crystal; symmetry; case; theory; remark; substitution energy [eV]
Cd₃Zn₃S₂Se₄; Cm; aluminum atom occupying a zinc lattice site (Al_Zn) (site 2 of 3), substituted fraction x = 1/9; HSE06 hybrid DFT; doubtful: it includes the strain energy of another functional's geometry; 0.95
ordered Mg₀.₂₅Zn₀.₇₅S; Pmm2; selenium atom occupying a sulfur lattice site (Se_S) (next to 2 Mg and 2 Zn), substituted fraction x = 1/16; DFT-LDA; doubtful: it includes the strain energy of another functional's geometry; 0.60
SrAu₂Ga; P6₃/mmc; silver atom occupying a gold lattice site (Ag_Au), substituted fraction x = 1/16; HSE06 hybrid DFT; -; 0.53
TiTa2; I4/mmm; Sn substituting for Ta, 1 in 18; DFT-LDA; doubtful: it includes the strain energy of another functional's geometry; -1.16
MnZnGa₂; P4/mmm; rhenium atom occupying a manganese lattice site (Re_Mn), substituted fraction x = 1/8; BEEF-vdW; doubtful: it includes the strain energy of another functional's geometry; 1.16
A15 V₃Al; -; niobium atom occupying an aluminum lattice site (Nb_Al), substituted fraction x = 1/8; r2SCAN meta-GGA; -; 0.59
Sr₂Pd₅P₂; P4/mmm; lanthanum atom occupying a strontium lattice site (La_Sr) (16-fold site), substituted fraction x = 1/8; r2SCAN+SOC; doubtful: it includes the strain energy of another functional's geometry; -0.95
MgInAlTe4; I-4; Ti substituting for In, 1 in 5; DFT-LDA; doubtful: it includes the strain energy of another functional's geometry; 0.41
Ag₅Al₃; R3m; gallium atom occupying an aluminum lattice site (Ga_Al) (site 1 of 3), substituted fraction x = 1/12; r2SCAN meta-GGA; -; 0.15
SrMg₂Bi₂; P-1; yttrium atom occupying a strontium lattice site (Y_Sr), substituted fraction x = 1/5; r2SCAN meta-GGA; -; 1.76
Cd₂Hg₂SeTe₃; Pm; manganese atom occupying a cadmium lattice site (Mn_Cd) (next to 1 Se and 3 Te), substituted fraction x = 1/8; DFT (PBEsol); -; 0.84
Hf3Co4Ge2Si2; C2/m; Y substituting for Hf (6-fold site), 1 in 9; HSE06 hybrid DFT; -; 0.02
breyite (CaSiO₃); P-1; tin atom occupying a silicon lattice site (Sn_Si) (site 1 of 3), substituted fraction x = 1/6; WC; doubtful: it includes the strain energy of another functional's geometry; 5.39
ScHfPd₄Ga₂; P-6m2; tungsten atom occupying a hafnium lattice site (W_Hf), substituted fraction x = 1/4; DFT (PBEsol); -; 3.13
YP₅; P2₁/m; calcium atom occupying an yttrium lattice site (Ca_Y), substituted fraction x = 1/6; optB88-vdW; doubtful: it includes the strain energy of another functional's geometry; 1.24
BaHf3N4; P63/mmc; Bi substituting for Hf (site 2 of 2), 1 in 18; rev-vdW-DF2; doubtful: it includes the strain energy of another functional's geometry; 6.30
YBiO₂I₂; -; selenium atom occupying an iodine lattice site (Se_I) (next to 1 Bi, 4 I, 4 O and 4 Y) in a sheet, substituted fraction x = 1/8; r2SCAN+D3(BJ); -; 2.04
MgZr3N; Pm-3m; Bi substituting for Zr, 1 in 24; HSE06 hybrid DFT; -; 3.10
y-Y₂Si₂O₇; -; selenium atom occupying a silicon lattice site (Se_Si) (site 2 of 2), substituted fraction x = 1/8; r2SCAN meta-GGA; -; 7.03
Ag₂AlAsS₄; P1; phosphorus atom occupying an arsenic lattice site (P_As), substituted fraction x = 1/4; optB88-vdW; doubtful: it includes the strain energy of another functional's geometry; 0.15
Nb₅Te₄; I4/m; nickel atom occupying a niobium lattice site (Ni_Nb) (7-fold site), substituted fraction x = 1/15; DFT (PBEsol); -; 0.30
BaMg2Sb2; C2/c; Te substituting for Sb, 1 in 16; DFT-LDA; doubtful: it includes the strain energy of another functional's geometry; 0.11
Ti2Pt2Cu2InAl; P-4m2; Hf substituting for Ti (14-fold site), 1 in 8; MACE-MPA-0 (machine-learned potential); -; -0.38
delta-WN; P-6m2; Se substituting for N, 1 in 18; PET-OMAD-S (machine-learned potential); -; 4.24
Pt₄AuSn; P2₁/m; aluminum atom occupying a platinum lattice site (Al_Pt) (next to 1 Au, 10 Pt and 1 Sn), substituted fraction x = 1/16; r2SCAN meta-GGA; -; -2.01
ordered AlAs₀.₅Sb₀.₅; C2/m; silicon atom occupying an antimony lattice site (Si_Sb), substituted fraction x = 1/18; HSE06 hybrid DFT; -; 0.80
chalcopyrite MgSiAs₂; I-42d; scandium atom occupying a magnesium lattice site (Sc_Mg), substituted fraction x = 1/16; MACE-MPA-0 (machine-learned potential); -; -0.44
D019 WIr3; P63/mmc; Mg substituting for Ir, 1 in 18; vdW-DF3-opt1; doubtful: it includes the strain energy of another functional's geometry; 0.80
MgPtTe; F-43m; Se substituting for Te, 1 in 8; PET-OMat-S (machine-learned potential); -; 0.28
MgAu₅Bi; P4/mmm; silver atom occupying a gold lattice site (Ag_Au) (12-fold site), substituted fraction x = 1/20; r2SCAN+SOC; doubtful: it includes the strain energy of another functional's geometry; 0.17
La₄AsTe₃; Cmmm; bromine atom occupying a tellurium lattice site (Br_Te) (site 2 of 2), substituted fraction x = 1/12; DFT (PBEsol); -; 0.16
Cu2ZnGeTe4; I-4; In substituting for Ge, 1 in 5; DFT-LDA; doubtful: it includes the strain energy of another functional's geometry; -0.61